- YCu2Si2 (space group I4/mmm): r2SCAN meta-GGA mass density 5.80 g/cm^3, energy above the lowest-energy combination of other phases -100 meV atom⁻¹, cohesive energy 4.88 eV atom⁻¹, electronic DOS g(EF) 0.23 per eV per atom
- CrB-type scandium monosilicide: DFT (PBEsol) mass density 3.44 g/cm^3, energy above the lowest-energy combination of other phases -77 meV atom⁻¹, electronic DOS g(EF) 0.52 per eV per atom; vs lab value: density 3.363 g/cm³ (X-ray)
- BaTe3O7 (space group P21/c): r2SCAN meta-GGA mass density 5.73 g/cm^3, energy above the lowest-energy combination of other phases -6 meV atom⁻¹, cohesive energy 4.17 eV atom⁻¹
- Ba3Pt2O7 (space group Cc): r2SCAN meta-GGA mass density 7.80 g/cm^3, energy above the lowest-energy combination of other phases 85 meV atom⁻¹, cohesive energy 4.96 eV atom⁻¹; vs lab value: Ba3Pt2O7 (hexagonal, P-62c): density 7.99 g/cm³
- chalcopyrite MgSnSb2: r²SCAN+rVV10 mass density 4.68 g/cm^3, energy above the lowest-energy combination of other phases 22 meV atom⁻¹, cohesive energy 2.91 eV atom⁻¹
- LiInMo2O8 (space group C2/c): r2SCAN meta-GGA mass density 5.35 g/cm^3, energy above the lowest-energy combination of other phases -5 meV atom⁻¹, cohesive energy 5.29 eV atom⁻¹; vs lab value: LiInMo2O8 (phase not stated): density 4.21 g/cm³ (single crystal)
- Na3Cd5 (space group I-4m2): r²SCAN+rVV10 mass density 5.87 g/cm^3, energy above the lowest-energy combination of other phases 53 meV atom⁻¹, cohesive energy 1.31 eV atom⁻¹, electronic DOS g(EF) 0.24 per eV per atom
- Co2Si3 (space group Pcca): r2SCAN meta-GGA mass density 5.73 g/cm^3, energy above the lowest-energy combination of other phases 243 meV atom⁻¹, cohesive energy 4.88 eV atom⁻¹, electronic DOS g(EF) 0.44 per eV per atom